| crystal | method | remark | result |
|---|---|---|---|
| one Ag atom on suspended single-layer h-BN with a 21.8° tilt GB made of 5-7 rings, B-B bonded | r²SCAN+rVV10 | not checked against measurements | barrier to pass through the sheet from where it lands (from above) 5.45 eV; barrier to pass through the sheet from where it lands (from below) 5.21 eV |
| single Au adatom on a free-standing pristine 1T-PtSe2 monolayer | rev-vdW-DF2 on r²SCAN+rVV10 geometries | not checked against measurements | barrier to pass through the sheet from where it lands 2.39 eV |